Simulation summary

According to DFT (LDA), barium silver copper germanide (Ba2Ag4CuGe3) (P-4m2) has a density of electronic states g(E) within roughly 0.2 eV on either side of the Fermi level of 0.432 states/eV per atom.